DFT results

When MoTaCN in R3m, No. 160 (constrained to the TaNbCN lattice) is calculated with HSE06, the density of states N(E) averaged over approximately EF ± 0.2 eV is 0.276 states/eV per atom and the ⟨vF⟩ is 6.996 10⁵ m/s.

When Zr3AgZn2 in P4/mmm is calculated with HSE06, the density of states N(E) averaged over approximately EF ± 0.2 eV is 0.574 states/eV per atom.